* La(NH2)2 → La(NH2) + NH2 (gas phase): PBE0-D3(BJ)//ωB97X-D3(BJ) (remark: not checked against measurements) BDE(0 K) 3.82 eV
* reaction MoF5Cl(g) → MoF5(g) + Cl(g): ωB97M-V//ωB97X-D3(BJ) (remark: not checked against measurements) BDE(0 K) 1.81 eV